First-principles data

Formula, Case, Functional, Remark, Solute segregation energy from its most stable site in bulk Rh to the most favourable segregation site (negative for exothermic segregation) [eV]
cobalt impurity at the Σ5 (310)[001] symmetric tilt boundary in fcc rhodium, solute concentration per unit boundary area: 1.09 nm⁻², DFT (PBEsol), the same calculation in r2SCAN missed its lab check, -0.19